| compound | symmetry | method | remark | E_mix (ref. MnCoP and FeCoP, both Pnma) [meV atom⁻¹] |
|---|---|---|---|---|
| MnFeCo2P2 | No. 31 | PBE | doubtful: it includes the strain energy of another functional's geometry | 2.602 |